Simulation summary

At the HSE06 hybrid DFT level, K2SeO3 (space group P-3m1) shows a calculated minimum direct energy gap of 5.95 eV.

According to HSE06 hybrid DFT, Ge3Te2O12 (space group P-6) has a calculated minimum direct energy gap of 3.64 eV, a calculated E_g^SOC of 3.63 eV, a theoretical density of 3.40 g cm⁻³ and an energy relative to competing phases of 87 meV atom⁻¹.

At the HSE06+D3 level, GaSn3I3Br2Cl4 (space group P-3) shows a calculated minimum direct energy gap of 2.81 eV and a theoretical density of 4.09 g cm⁻³.

According to HSE06 hybrid DFT, GeS2 (space group P-3c1) has a calculated minimum direct energy gap of 1.62 eV.

At the HSE06+D3 level, Ca4Bi2S7 (space group R-3m) shows a calculated minimum direct energy gap of 1.94 eV, a calculated E_g^SOC of 1.19 eV, a theoretical density of 4.43 g cm⁻³ and an energy relative to competing phases of 28 meV atom⁻¹.

At the HSE06 hybrid DFT level, CuAlI4 (space group P-42c) shows a calculated minimum direct energy gap of 3.88 eV, a calculated E_g^SOC of 3.66 eV, a theoretical density of 4.24 g cm⁻³ and an energy relative to competing phases of -23 meV atom⁻¹.

According to HSE06 hybrid DFT, Cs4NaSnWO3F9 (space group R3m) has a calculated minimum direct energy gap of 5.33 eV and a calculated E_g^SOC of 5.33 eV.

According to HSE06 hybrid DFT, NaInTe2 (space group R-3m) has a calculated minimum direct energy gap of 0.87 eV and a calculated E_g^SOC of 0.34 eV.